Calculated properties

r2SCAN gives maricite-type NaMnPO4 a theoretical density of 3.47 g/cm3, an E_hull (compound itself excluded from the hull) of -33 meV atom⁻¹ and an atomization energy per atom of 5.11 eV per atom. Measurements on it find a density of 3.41 g/cm³ (natrophilite, natural mineral).